Computed values

At the DFT-r2SCAN level, the Mg-Ir-Ga compound Mg2Ir3Ga (R-3m) (in the Mg2Co3Ga lattice) shows an incompressibility of 334 GPa.

According to AM05, PtTe (platinum telluride) (P4_2/m) has a DOS near E_F (about ±0.4 eV) of 0.278 states/eV per atom.

At the r2SCAN+D3(BJ) level, CH7N7O4 (Pc) (+0.75% biaxial strain in the (001) plane) shows a ΔE vs. the undeformed cell of 0.079 meV/atom and a half-trace of the in-plane stress tensor (compression negative) of 0.176 GPa.

According to DFT (LDA), Si-II (remark: doubtful) has an absorption index k at 589 nm of 5.474.

According to PET-OMat-S (machine-learned potential), BaPdBN (P4/nmm) has an elastic stiffness constant C44 of 27.00 GPa, a Hill-averaged Poisson ratio of 0.328, an isotropic aggregate V_P of 4.608 km s⁻¹, a transverse acoustic velocity v_T in polycrystalline form of 2.332 km s⁻¹ and a Debye temperature (elastic) of 303.6 K.

At the PET-OMat-S (machine-learned potential) level, NbMoSiC3 (P3m1) (P3m1-type order, 21% pairs of dissimilar atoms) shows a formation energy of 0.23 eV/atom.

At the N12 level, Ca2FeRh3 (R-3m) (remark: not the ground state) shows a magnetization M of 0.00 Bohr magnetons per atom.

At the rev-vdW-DF2 level, ordered In0.75Ga0.25Se0.75S0.25 (R3m) shows a lowest ω_opt(Γ) (< 0 if imaginary) of 16.28 cm-1.

According to r2SCAN+D3(BJ), C14H8Fe2N6O4S4 (P-1) (pressure: 8 GPa) has a highest spin moment of any atom of 1.829 μB.

According to PET-OMat-S (machine-learned potential), AuMnS2 (gold manganese sulfide) (P2/c) has a formation energy of -0.38 eV/atom.

At the PET-OMat-S+D3(BJ) (machine-learned potential) level, C2F6Se (P2_1/m) (pressure: 1.5 GPa) shows a volume of 13.7 Å3/atom.

According to DFT-r2SCAN, HfCuPb (P63/mmc) (on the lattice of HfCuSn) has an average nearest-neighbor distance of 2.720 Å and an average distance from the Pb site to its 3 nearest neighbors of 2.570 Å.

At the DFT-PBEsol level, KDyTe2 (potassium dysprosium telluride) (R-3m) shows an incompressibility of 28 GPa.

According to WC, NiTaNb2W4 (C2/m) (-2% biaxial strain in the (001) plane) has a DOS near E_F (about ±0.2 eV) of 0.786 states/eV per atom.

According to DFT-HSE06, the Ni-Cu-Al compound NiCu2Al4 (Cmmm) has a DOS near E_F (about ±0.2 eV) of 0.158 states/eV per atom, a Hill-averaged Poisson ratio of 0.223, an isotropic aggregate V_P of 6.863 km s⁻¹, a transverse acoustic velocity v_T in polycrystalline form of 4.098 km s⁻¹ and a Debye temperature (elastic) of 562.4 K.

According to MEAM (force field), the Co-Cu compound Co9Cu5 (Amm2) (biaxially strained by +2.4% in the (001) plane) has a volume of 11.8 Å3/atom.

According to TM, alpha-TiAu (biaxially strained by -3% in the (110) plane) has a DOS near E_F (about ±0.2 eV) of 0.509 states/eV per atom, a ⟨v_F⟩ of 4.039 10⁵ m/s, a ΔE vs. the undeformed cell of 36.88 meV/atom and a half-trace of the in-plane stress tensor (compression negative) of -12.24 GPa.

At the PET-MAD-S 1.6 (machine-learned potential) level, Na2Cu2CaBi2 (R-3m) shows an incompressibility of 34 GPa.

According to DFT-PBEsol, ZrNbCAs (P-3m1) has a volume of 14.9 Å3/atom.

At the DFT-PBEsol level, MgLi2SiS4 (Aem2) shows a ρ of 2.003 g/cm^3, an average nearest-neighbor distance of 2.198 Å, a lattice parameter along the a axis of 7.991 Å, a lattice constant b of 7.404 Å and a c-axis length of 10.90 Å.

At the HSE06+D3 level, W3S2Se2Te2 (P3m1) shows a theoretical minimum direct band gap of 1.972 eV and a direction-averaged hole mass m_h (harmonic mean) of 1.018 m₀.

According to DFT-r2SCAN, CrZr2NbN4 (chromium zirconium niobium nitride) (I-4m2) has a volume of 11.1 Å3/atom.

At the DFT-r2SCAN level, Y3Sc2In2N7 (I4/mmm) shows a direction-averaged hole mass m_h (harmonic mean) of 0.406 m₀.

At the DFT-HSE06 level, MgGaBSe2STe (P1) (remark: doubtful) shows a direction-averaged hole mass m_h (harmonic mean) of 1.076 m₀.